First-principles data

Within r²SCAN+rVV10, RbKCuVSe4 [C2/c, No. 15] is found to have a flatness of the equilibrium crystal shape of 1.19, a fraction of the Wulff shape covered by the predominant {hkl} family of 40 %, an average surface energy of the equilibrium crystal shape of 0.30 J m⁻², a formation energy of a 5 nm nanoparticle of -0.979 eV atom⁻¹ and a particle sphericity from the Wulff construction of 0.81.
Within r2SCAN, RbZr10O4N8 [P21/m] is found to have a flatness of the equilibrium crystal shape of 4.24, a fraction of the Wulff shape covered by the predominant {hkl} family of 70 % and an average surface energy of the equilibrium crystal shape of 0.71 J m⁻².
CsZr12Si12Te7Se5I [Amm2, No. 38] was studied in r²SCAN+rVV10, where its flatness of the equilibrium crystal shape equals 7.41, its fraction of the Wulff shape covered by the predominant {hkl} family equals 78 %, its formation energy of a 5 nm nanoparticle equals -0.948 eV atom⁻¹ and its particle sphericity from the Wulff construction equals 0.52.
RbNaCaLu4O8 [Cmc21, No. 36] was studied in r2SCAN, where its flatness of the equilibrium crystal shape equals 1.12, its average surface energy of the equilibrium crystal shape equals 0.96 J m⁻² and its formation energy of a 5 nm nanoparticle equals -3.127 eV atom⁻¹.